{"formula": "Zr₃TiN₂", "sg": "Amm2", "xc": "DFT (LDA)", "density of states within about 0.4 eV of the Fermi level [states/eV per atom]": 0.531}
{"formula": "cubic SrSnO₃", "case": "at 5 GPa", "xc": "r²SCAN+SOC", "computed band gap [eV]": 2.59, "experimental value": "SrSnO3 (orthorhombic perovskite, Pnma) at ambient pressure: band gap 4.27 eV (indirect)"}
{"formula": "CaIn₂", "sg": "Fd3̄m", "xc": "DFT-PBEsol", "remark": "without LO-TO splitting", "highest zone-center phonon frequency [cm⁻¹]": 195}
{"formula": "CsRbHfF₆", "sg": "P3m1", "xc": "WC", "computed smallest direct gap [eV]": 7.510}
{"formula": "Mn₃Co₂Ni₇", "sg": "P2/m", "xc": "AM05", "net magnetic moment [μB per atom]": 1.13}
{"formula": "MoTe₂", "case": "two-dimensional crystal", "xc": "DFT-PBE", "ionization potential [eV]": 4.89}
{"formula": "TiTa₂Si₆", "sg": "C222", "case": "-1% uniaxial strain along [010]", "xc": "PET-MAD-S 1.6 (machine-learned potential)", "volume [Å³ per atom]": 14.0}
{"formula": "K₂PbSnCl₆", "sg": "P4/mmm", "xc": "r²SCAN+rVV10", "formation energy [eV per atom]": -1.61}